r2SCAN+U predicts that tetragonal cobalt gallium oxide (CoGa2O4) (space group No. 91) has a m_e* (DOS) of 0.29 mₑ, a conduction band effective density of states N_c at 300 K of 3.9e+18 per cm³, an energy offset of the next same-spin conduction band of 1.10 eV, an effective mass (holes) of 16 mₑ, a hole density-of-states effective mass of 9.3 mₑ and a 300 K effective density of valence-band states N_V of 7.2e+20 per cm³.
DFT (r2SCAN) predicts that Sr2SiO4 (space group Fddd) has a m_e* (DOS) of 0.44 mₑ, a conduction band effective density of states N_c at 300 K of 7.3e+18 per cm³, an energy difference between the first and second conduction bands of 0.97 eV, an effective mass (holes) of 2.7 mₑ, a hole density-of-states effective mass of 4.8 mₑ and a 300 K effective density of valence-band states N_V of 2.7e+20 per cm³.
r2SCAN+rVV10 predicts that Ba2Ge2Se5 (space group Pnma) has a m_e* (DOS) of 1.7 mₑ, a conduction band effective density of states N_c at 300 K of 5.6e+19 per cm³, an energy difference between the first and second conduction bands of 0.00 eV, an effective mass (holes) of 1.6 mₑ, a hole density-of-states effective mass of 3.6 mₑ and a 300 K effective density of valence-band states N_V of 1.7e+20 per cm³.
r2SCAN+U predicts that cubic molybdenum fluoride (MoF3) (space group No. 221) has a m_e* (DOS) of 4.3 mₑ, a conduction band effective density of states N_c at 300 K of 2.3e+20 per cm³, an energy offset of the next same-spin conduction band of 0.00 eV, an effective mass (holes) of 6.6 mₑ, a hole density-of-states effective mass of 26 mₑ and a 300 K effective density of valence-band states N_V of 3.2e+21 per cm³.